Computed values

We ran HSE03 on AgInSeSO8 (Cm) (remark: doubtful: it includes the strain energy of another functional's geometry) and found that its energy of mixing ΔE_mix (reference states: AgInSe2O8 and AgInS2O8, both in space group C2/m) is 4.125 meV atom⁻¹.